Computed values

[r²SCAN+rVV10] densified non-crystalline SiO₂, one H2O molecule, at one cell's bottleneck, in a ring of 7 Si and 7 O atoms, centred 2.16 Å from the nearest atom of the undisturbed glass, closest contact H to O 1.87 Å (remark: the glass is a bond-switching model; a lower path may be missing): length of the hop over the barrier = 3.8 Å, largest net move of an atom of the glass in the hop over the barrier = 0.4 Å, barrier of that single hop from its shallower side (at coarser settings) = 0.51 eV, barrier of that single hop from its deeper side (at coarser settings) = 1.02 eV